Simulation summary

Q: What does PBEsol on HSE06 geometries give for a Cr dopant on an Al site (CrAl) in wurtzite aluminium nitride [P6₃mc, No. 186] (charge -1, spin 2, about C3v symmetry, nucleus: N with 3 Al at 1.86 Å and 1 Cr at 2.03 Å, 2.03 Å from the atom with the most spin)?
A: The a_iso(¹⁴N) is -2.26 MHz, the ¹⁴N anisotropic hyperfine constant b (A∥ = a + 2b) is -0.60 MHz, the ¹⁴N NQCC is 0.60 MHz and the net unpaired spin inside the atomic Voronoi polyhedron is 0.043 electrons.

Q: What does HSE give for a N–Hf defect pair (NO–HfSi) in α-quartz silicon dioxide [P3₂21, No. 154] (charge +1, spin 1, about C1 symmetry, nucleus: N with 1 Si at 1.81 Å and 1 Hf at 2.33 Å, part of the defect and with the most spin)?
A: The a_iso(¹⁴N) is 22.6 MHz, the ¹⁴N anisotropic hyperfine constant b (A∥ = a + 2b) is -22.1 MHz, the ¹⁴N NQCC is -4.76 MHz, the η_EFG is 0.03, the net unpaired spin inside the atomic Voronoi polyhedron is 1.844 electrons and the site-projected net spin of s character (PAW sphere) is 0.040 electrons.

Q: What does r2SCAN on HSE06 geometries give for Cu on B's site in BN [F-43m] (charge 0, spin 1, about C2v symmetry, nucleus: N with 4 B at 1.54 to 1.57 Å, 3.93 Å from the atom with the most spin, mean of 4 alike) (remark: in a test radical the isotropic part was over 25% off the all-electron value)?
A: The a_iso(¹⁴N) is 1.86 MHz and the ¹⁴N anisotropic hyperfine constant b (A∥ = a + 2b) is 0.58 MHz.

Q: What does DD-PBE0 on HSE06 geometries give for a Hg dopant on a Si site (HgSi) in β-trisilicon tetranitride [P6₃/m, No. 176] (charge -3, spin 1/2, about Cs symmetry, nucleus: N with 3 Si at 1.74 to 1.76 Å, 3.15 Å from the atom with the most spin) (remark: this charge is never the stable one)?
A: The a_iso(¹⁴N) is 6.33 MHz, the ¹⁴N anisotropic hyperfine constant b (A∥ = a + 2b) is 2.07 MHz, the ¹⁴N NQCC is -2.51 MHz and the net unpaired spin inside the atomic Voronoi polyhedron is 0.052 electrons.

Task: estimate the HSE result for a N–F defect pair (NO–FO) in B1 magnesia (charge +1, spin 1/2, about C2 symmetry, nucleus: N with 6 Mg at 2.10 to 2.17 Å, part of the defect and with the most spin).
Answer: a_iso(¹⁴N) 11.2 MHz, ¹⁴N anisotropic hyperfine constant b (A∥ = a + 2b) 35.6 MHz, ¹⁴N NQCC 6.84 MHz, η_EFG 0.02, net unpaired spin inside the atomic Voronoi polyhedron 0.785 electrons and site-projected net spin of s character (PAW sphere) 0.015 electrons

Q: What does HSE give for Ca on Ga's site next to interstitial H in wurtzite GaN [P63mc] (charge +1, spin 1/2, about C1 symmetry, nucleus: N with 3 Ga at 1.96 to 1.98 Å and 1 Ca at 2.28 Å, with the most spin)?
A: The a_iso(¹⁴N) is 26.6 MHz, the ¹⁴N anisotropic hyperfine constant b (A∥ = a + 2b) is 35.3 MHz, the ¹⁴N NQCC is 4.04 MHz, the η_EFG is 0.03, the net unpaired spin inside the atomic Voronoi polyhedron is 0.753 electrons and the site-projected net spin of s character (PAW sphere) is 0.019 electrons.

Q: What does DD-PBE0 on HSE06 geometries give for the NV center (VC–NC) in cubic carbon (C) [Fd-3m, No. 227] (charge 0, spin 1/2, about Cs symmetry, nucleus: N with 3 C at 1.47 to 1.48 Å, part of the defect, 2.74 Å from the atom with the most spin) (remark: may be spin-contaminated)?
A: The a_iso(¹⁴N) is 6.50 MHz, the ¹⁴N anisotropic hyperfine constant b (A∥ = a + 2b) is 1.57 MHz, the ¹⁴N NQCC is -6.62 MHz and the net unpaired spin inside the atomic Voronoi polyhedron is 0.023 electrons.

Q: What does r2SCAN on HSE06 geometries give for a Ti–N defect pair (TiIn–NO) in cubic indium sesquioxide (charge +1, spin 1/2, on the In site with 6 O at a mean 2.19 Å, about C1 symmetry, nucleus: N with 1 Ti at 2.02 Å and 3 In at 2.21 to 2.50 Å, part of the defect and with the most spin) (remark: this charge is never the stable one; in a test radical the isotropic part was over 25% off the all-electron value)?
A: The a_iso(¹⁴N) is 47.2 MHz and the ¹⁴N anisotropic hyperfine constant b (A∥ = a + 2b) is 35.6 MHz.

Task: estimate the r2SCAN on HSE06 geometries result for a Li–N defect pair (Liᵢ–N(O)) in β-gallia (charge +1, spin 1/2, on the O site with 3 Ga at a mean 1.87 Å, about C1 symmetry, nucleus: N with 3 Ga at 1.89 to 1.95 Å, part of the defect and with the most spin) (remark: in a test radical the isotropic part was over 25% off the all-electron value).
Answer: a_iso(¹⁴N) 62.9 MHz and ¹⁴N anisotropic hyperfine constant b (A∥ = a + 2b) 41.3 MHz

Q: What does r2SCAN on HSE06 geometries give for a N–Cl defect pair (Nᵢ–Cl(C)) in 4H-carborundum [P6₃mc, No. 186] (4H polytype, charge -1, spin 1/2, on the hexagonal site of C, about Cs symmetry, nucleus: N with 3 Si at 1.77 to 1.85 Å, part of the defect, 4.09 Å from the atom with the most spin) (remark: in a test radical the isotropic part was over 25% off the all-electron value)?
A: The a_iso(¹⁴N) is 1.24 MHz and the ¹⁴N anisotropic hyperfine constant b (A∥ = a + 2b) is 0.28 MHz.

Task: estimate the DD-PBE0 on HSE06 geometries result for a N–C defect pair (NGe–CGe) in diamond-cubic germanium (at the measured lattice, charge 0, spin 1/2, about C3v symmetry, nucleus: N with 3 Ge at 1.94 to 1.95 Å, part of the defect, 3.61 Å from the atom with the most spin).
Answer: a_iso(¹⁴N) 4.96 MHz, ¹⁴N anisotropic hyperfine constant b (A∥ = a + 2b) 0.16 MHz, ¹⁴N NQCC -4.48 MHz and net unpaired spin inside the atomic Voronoi polyhedron 0.009 electrons

Q: What does DD-PBE0 on HSE06 geometries give for N on O's site next to N on O's site in HfSiO4 [I41/amd] (charge +1, spin 1/2, about C1 symmetry, nucleus: N with 1 N at 1.37 Å, 1 Si at 1.76 Å and 2 Hf at 2.25 to 2.39 Å, part of the defect, 1.37 Å from the atom with the most spin) (remark: a lower, rearranged state exists)?
A: The a_iso(¹⁴N) is 11.5 MHz, the ¹⁴N anisotropic hyperfine constant b (A∥ = a + 2b) is 12.5 MHz, the ¹⁴N NQCC is 4.34 MHz and the net unpaired spin inside the atomic Voronoi polyhedron is 0.232 electrons.